Computed values

Compound & Symmetry & Functional & Remark & Result \\
\hline
NdCrOS2 & C2/m & HSE06 & 4f levels left out & calculated Eg^dir 1.98 eV \\
C17H11LaO11 & P-1 & r2SCAN+rVV10 & - & cell volume per atom 9.9 Å³ per atom \\